First-principles data

- vacancy-ordered double perovskite Cs2TeBr6, +0.75% axial strain in the [001] direction: r²SCAN energy relative to the unstrained cell 0.069 meV/atom, uniaxial stress, positive in tension 0.092 GPa
- K2PbCl4 (space group C2/m), (001) in-plane biaxial strain of -0.8%: PET-OMAD-S (machine-learned potential) energy relative to the unstrained cell 0.327 meV/atom, mean in-plane stress, positive in tension -0.213 GPa
- stannite Cu2HgSnSe4 (space group I-42m), +2.4% biaxial (001) strain at constant perpendicular cell length: r²SCAN energy relative to the unstrained cell 10.31 meV/atom, mean in-plane stress, positive in tension 2.760 GPa
- Cd3Zn3Se5Te (space group P3m1), (0001) in-plane biaxial strain of +0.8%: Stillinger-Weber (force field) energy relative to the unstrained cell 1.254 meV/atom, mean in-plane stress, positive in tension 0.965 GPa